Task: estimate the HSE06 result for F at an interstitial site complexed with Ga-site Al (F$_{\mathrm{i}}$–Al$_{\mathrm{Ga}}$) in wurtzite GaN (ground-state configuration in each charge state) (remark: not checked against measurements).
Answer: relaxation volume (charge -1, Fermi level at the valence band top) 6.1 Å³, relaxation volume (charge -1, Fermi level at the conduction band bottom) 0.0 Å³, slope of the formation energy with tensile biaxial strain in the (001) plane (charge -1, Fermi level at the valence band top) -84 meV/%, slope of the formation energy with tensile strain under uniaxial stress along [100] (charge -1, Fermi level at the valence band top, minimum over orientations) -39 meV/% and slope of the formation energy with tensile strain under uniaxial stress along [100] (charge -1, Fermi level at the valence band top, maximum over orientations) -23 meV/%

Q: What does DD-r2SCAN give for a Si vacancy (V$_{\mathrm{Si}}$) in zinc-blende Si$_{0.5}$Ge$_{0.5}$ (F$\bar{4}$3m) (ordered phase of the alloy, minimum-energy defect configuration at each q) (remark: the spin is unsure; not checked against measurements)?
A: The relaxation volume (charge -1, Fermi level at the valence band top) is -11.2 Å³, the relaxation volume (charge -1, Fermi level at the conduction band bottom) is -8.6 Å³, the slope of the formation energy with tensile biaxial strain in the (001) plane (charge -1, Fermi level at the valence band top) is 79 meV/%, the slope of the formation energy with tensile strain under uniaxial stress along [110] (charge -1, Fermi level at the valence band top, minimum over orientations) is 31 meV/% and the slope of the formation energy with tensile strain under uniaxial stress along [110] (charge -1, Fermi level at the valence band top, maximum over orientations) is 44 meV/%.

Q: What does r2SCAN give for interstitial C next to interstitial H in 4H-SiC (P63mc) (in its lowest form at each charge) (remark: not checked against measurements)?
A: The relaxation volume (charge -1, Fermi level at the valence band top) is 13.9 Å³, the relaxation volume (charge -1, Fermi level at the conduction band bottom) is 13.5 Å³, the slope of the formation energy with tensile biaxial strain in the (001) plane (charge -1, Fermi level at the valence band top) is -441 meV/%, the slope of the formation energy with tensile strain under uniaxial stress along [100] (charge -1, Fermi level at the valence band top, minimum over orientations) is -218 meV/% and the slope of the formation energy with tensile strain under uniaxial stress along [100] (charge -1, Fermi level at the valence band top, maximum over orientations) is -136 meV/%.

Task: estimate the r2SCAN result for Pt on Zr's site in monoclinic ZrO2 (P21/c) (in its lowest form at each charge) (remark: not checked against measurements).
Answer: relaxation volume (charge -2, Fermi level at the valence band top) 5.4 Å³, relaxation volume (charge -2, Fermi level at the conduction band bottom) 5.1 Å³, slope of the formation energy with tensile biaxial strain in the (001) plane (charge -2, Fermi level at the valence band top) -189 meV/% and slope of the formation energy with tensile strain under uniaxial stress along [100] (charge -2, Fermi level at the valence band top) -75 meV/%

Q: What does r2SCAN give for H at an interstitial site complexed with an Al vacancy (H$_{\mathrm{i}}$–V$_{\mathrm{Al}}$) in wurtzite AlN (P6$_{3}$mc) (ground-state configuration in each charge state) (remark: the spin is unsure; not checked against measurements)?
A: The relaxation volume (charge 0) is 3.3 Å³, the slope of the formation energy with tensile biaxial strain in the (001) plane (charge 0) is -69 meV/%, the slope of the formation energy with tensile strain under uniaxial stress along [100] (charge 0, minimum over orientations) is -33 meV/% and the slope of the formation energy with tensile strain under uniaxial stress along [100] (charge 0, maximum over orientations) is -9 meV/%.

Q: What does r2SCAN give for substitutional Mg (Mg$_{\mathrm{Si}}$) in diamond cubic Si (Fd$\bar{3}$m) (ground-state configuration in each charge state)?
A: The relaxation volume (charge -2, Fermi level at the valence band top) is 10.6 Å³, the relaxation volume (charge -2, Fermi level at the conduction band bottom) is 16.3 Å³, the slope of the formation energy with tensile biaxial strain in the (001) plane (charge -2, Fermi level at the valence band top) is -81 meV/% and the slope of the formation energy with tensile strain under uniaxial stress along [110] (charge -2, Fermi level at the valence band top) is -38 meV/%.

Task: estimate the HSE06 result for substitutional N (N$_{\mathrm{Ge}}$) in diamond-cubic Ge (ground-state configuration in each charge state).
Answer: relaxation volume (charge +1, Fermi level at the valence band top) -25.4 Å³, relaxation volume (charge +1, Fermi level at the conduction band bottom) -17.2 Å³, slope of the formation energy with tensile biaxial strain in the (001) plane (charge +1, Fermi level at the valence band top) 149 meV/% and slope of the formation energy with tensile strain under uniaxial stress along [110] (charge +1, Fermi level at the valence band top) 73 meV/%

Q: What does r2SCAN give for Cl at an interstitial site (Cl$_{\mathrm{i}}$) in bixbyite O$_{3}$Y$_{2}$ (at the energy minimum of the migration path) (remark: a rival form or path lies close; not checked against measurements)?
A: The relaxation volume (charge -1, Fermi level at the valence band top) is 18.4 Å³ and the relaxation volume (charge -1, Fermi level at the conduction band bottom) is 14.1 Å³.

Task: estimate the r2SCAN result for N at an interstitial site complexed with Hf-site Si (N$_{\mathrm{i}}$–Si$_{\mathrm{Hf}}$) in monoclinic HfO$_{2}$ (P2$_{1}$/c) (ground-state configuration in each charge state) (remark: not checked against measurements).
Answer: relaxation volume (charge +2, Fermi level at the valence band top) 5.1 Å³ and relaxation volume (charge +2, Fermi level at the conduction band bottom) 6.9 Å³

Q: What does PBEsol give for interstitial Ge in α-quartz SiO2 (P3221) (in the lowest form on its migration path) (remark: not checked against measurements)?
A: The relaxation volume (charge +2, Fermi level at the valence band top) is 12.7 Å³ and the relaxation volume (charge +2, Fermi level at the conduction band bottom) is 37.7 Å³.

Q: What does HSE06 give for S on N's site in beta-Si3N4 (P63/m) (in its lowest form at each charge) (remark: not checked against measurements)?
A: The relaxation volume (charge -3, Fermi level at the valence band top) is 2.1 Å³, the relaxation volume (charge -3, Fermi level at the conduction band bottom) is -4.6 Å³, the slope of the formation energy with tensile biaxial strain in the (001) plane (charge -3, Fermi level at the valence band top) is 211 meV/%, the slope of the formation energy with tensile strain under uniaxial stress along [100] (charge -3, Fermi level at the valence band top, minimum over orientations) is 4 meV/% and the slope of the formation energy with tensile strain under uniaxial stress along [100] (charge -3, Fermi level at the valence band top, maximum over orientations) is 116 meV/%.

Q: What does r2SCAN give for Si-site Al (Al$_{\mathrm{Si}}$) in RhSi (Pnma)?
A: The relaxation volume (192-site supercell) is 1.7 Å³, the distance from the defect atom to the nearest Rh atom is 2.46 Å and the Bader charge of the Al defect atom is 2.06 e.

Task: estimate the r2SCAN result for an O vacancy complexed with Ga-site Sn (V$_{\mathrm{O}}$–Sn$_{\mathrm{Ga}}$) in GaInO$_{4}$Zn (P2/m) (no cation disorder, lowest-energy defect geometry at each charge) (remark: not checked against measurements).
Answer: relaxation volume (charge +1, Fermi level at the valence band top) 4.5 Å³, relaxation volume (charge +1, Fermi level at the conduction band bottom) 7.6 Å³, slope of the formation energy with tensile biaxial strain in the (001) plane (charge +1, Fermi level at the valence band top) 116 meV/% and slope of the formation energy with tensile strain under uniaxial stress along [100] (charge +1, Fermi level at the valence band top) 34 meV/%

Q: What does r2SCAN give for Mn on Mo's site in alpha-MoSi2 (I4/mmm) (remark: not checked against measurements)?
A: The relaxation volume is -4.4 Å³, the local moment on the solute is 1.4 μB, the change in the total moment from the defect is 1.1 μB, the slope of the formation energy with tensile biaxial strain in the (001) plane is 75 meV/% and the slope of the formation energy with tensile strain under uniaxial stress along [100] is 29 meV/%.

Task: estimate the PBEsol result for In at an interstitial site (In$_{\mathrm{i}}$) in alpha-Al$_{2}$O$_{3}$ (at the energy minimum of the migration path) (remark: a rival form or path lies close; not checked against measurements).
Answer: relaxation volume (charge +1, Fermi level at the valence band top) 28.3 Å³ and relaxation volume (charge +1, Fermi level at the conduction band bottom) 36.5 Å³

Task: estimate the HSE06 result for H at an interstitial site (H$_{\mathrm{i}}$) in alpha-quartz GeO$_{2}$ (ground-state configuration in each charge state) (remark: not checked against measurements).
Answer: relaxation volume (charge +1, Fermi level at the valence band top) -1.3 Å³, relaxation volume (charge +1, Fermi level at the conduction band bottom) 7.6 Å³, slope of the formation energy with tensile biaxial strain in the (001) plane (charge +1, Fermi level at the valence band top) 19 meV/%, slope of the formation energy with tensile strain under uniaxial stress along [100] (charge +1, Fermi level at the valence band top, minimum over orientations) -9 meV/% and slope of the formation energy with tensile strain under uniaxial stress along [100] (charge +1, Fermi level at the valence band top, maximum over orientations) 19 meV/%

Task: estimate the r2SCAN result for O interstitial migration in Pt (Fm$\bar{3}$m) (O in 4-fold Pt coordination at the rate-determining saddle point for three-dimensional diffusion) (remark: run without spin, though r2SCAN would give the crystal moments; rough, from a coarse k-mesh).
Answer: relaxation volume 14.0 Å³

Task: estimate the r2SCAN result for H at an interstitial site complexed with antisite As on the B sublattice (H$_{\mathrm{i}}$–As$_{\mathrm{B}}$) in c-AsB (ground-state configuration in each charge state) (remark: not checked against measurements).
Answer: relaxation volume (charge -1, Fermi level at the valence band top) 20.6 Å³, relaxation volume (charge -1, Fermi level at the conduction band bottom) 21.7 Å³, slope of the formation energy with tensile biaxial strain in the (001) plane (charge -1, Fermi level at the valence band top) -278 meV/%, slope of the formation energy with tensile strain under uniaxial stress along [110] (charge -1, Fermi level at the valence band top, minimum over orientations) -142 meV/% and slope of the formation energy with tensile strain under uniaxial stress along [110] (charge -1, Fermi level at the valence band top, maximum over orientations) -132 meV/%

Q: What does r2SCAN give for N migration by the interstitial mechanism in Ru (P63/mmc) (at the highest saddle for diffusion in three dimensions, N next to 3 Ru) (remark: rough, from a coarse k-mesh)?
A: The relaxation volume is 10.1 Å³.

Task: estimate the r2SCAN result for P on Ni's site in NiSi2 (Fm-3m) (remark: the real crystal may never be dilute in its defects).
Answer: relaxation volume (192-site supercell) 10.4 Å³, distance from the defect atom to the nearest Si atom 2.44 Å and Bader charge of the P defect atom -1.26 e

Task: estimate the DD-r2SCAN result for B at an interstitial site (B$_{\mathrm{i}}$) in diamond (C) (ground-state configuration in each charge state).
Answer: relaxation volume (charge +1, Fermi level at the valence band top) 11.0 Å³, relaxation volume (charge +1, Fermi level at the conduction band bottom) 11.8 Å³, slope of the formation energy with tensile biaxial strain in the (001) plane (charge +1, Fermi level at the valence band top, minimum over orientations) -693 meV/%, slope of the formation energy with tensile biaxial strain in the (001) plane (charge +1, Fermi level at the valence band top, maximum over orientations) -332 meV/%, slope of the formation energy with tensile strain under uniaxial stress along [110] (charge +1, Fermi level at the valence band top, minimum over orientations) -343 meV/% and slope of the formation energy with tensile strain under uniaxial stress along [110] (charge +1, Fermi level at the valence band top, maximum over orientations) -112 meV/%

Q: What does r2SCAN give for Mg-site Nb (Nb$_{\mathrm{Mg}}$) in MgO (Fm$\bar{3}$m) (ground-state configuration in each charge state) (remark: not checked against measurements)?
A: The relaxation volume (charge +2, Fermi level at the valence band top) is 8.6 Å³ and the relaxation volume (charge +2, Fermi level at the conduction band bottom) is 28.2 Å³.

Q: What does PBEsol give for In at an interstitial site (In$_{\mathrm{i}}$) in A-La$_{2}$O$_{3}$ (at the energy minimum of the migration path) (remark: a rival form or path lies close; not checked against measurements)?
A: The relaxation volume (charge +1, Fermi level at the valence band top) is 22.8 Å³ and the relaxation volume (charge +1, Fermi level at the conduction band bottom) is 23.1 Å³.

Q: What does r2SCAN give for P on Ga's site in zinc-blende GaAs (F-43m) (in its lowest form at each charge) (remark: the same atoms are lower as another defect)?
A: The relaxation volume (charge 0) is 0.2 Å³, the slope of the formation energy with tensile biaxial strain in the (001) plane (charge 0) is -1 meV/%, the slope of the formation energy with tensile strain under uniaxial stress along [110] (charge 0, minimum over orientations) is -28 meV/% and the slope of the formation energy with tensile strain under uniaxial stress along [110] (charge 0, maximum over orientations) is 26 meV/%.